Calculated properties

We ran ωB97X on iron trigallide [P4₂/mnm, no. 136] (ε_[100] = +1.5%, uniaxial) and found that its calculated minimum direct band gap is 5.428 eV.

When RuCo2Ni [Cm] (+4.5% biaxial strain in the (010) plane, other dimensions held) is calculated with r²SCAN, the total magnetic moment per atom is 1.3 μB/atom.

When CsMoTeO₆ [P312, no. 149] is calculated with MACE-MPA-0 (machine-learned potential), the atomic volume is 19 Å^3/atom.

We ran WC on Zr5Si4 [R-3m] (+1.5% biaxial strain in the (0001) plane) and found that its density of states within about 0.2 eV of the Fermi energy is 0.372 states/eV per atom.

We ran HSE06 on Sr₂CrTaO₆ [P4/mbm, no. 127] (ferromagnetic) (remark: doubtful: it includes the strain energy of another functional's geometry) and found that its enthalpy of formation is -3.0 eV/atom.

When C6H2F4O2 [P21/c] (+3% biaxial strain in the (010) plane, other dimensions held) is calculated with LDA, the CBM effective mass is 0.76 m_e.

When MnZn₂ [P4/mmm, no. 123] is calculated with PET-OMat-S (machine-learned potential) (remark: not the ground state), the K0 is 63 GPa.

When C₂₄H₁₈N₆ [P1̄, no. 2] ((010) plane strained biaxially by +1.2%) is calculated with r2SCAN+D3(BJ), the calculated VBM–CBM gap is 0.2 eV.

When Mn₂CuF₆ [P4₂/mnm, no. 136] is calculated with PBE+U, the atomic volume is 13 Å^3/atom.

We ran rVV10 on C2H4O2SSe [Pc] (at 3 GPa) and found that its hole effective mass (harmonic mean over directions) is 1.273 m_e.

When hexacyanocobaltic acid [P3̄1m, no. 162] is calculated with HSE06 (remark: doubtful), the CBM effective mass is 2.70 m_e.

When C₁₈H₄F₄N₄S₄ [P1̄, no. 2] (at a pressure of 1 GPa) is calculated with rev-vdW-DF2, the calculated VBM–CBM gap is 1.1 eV.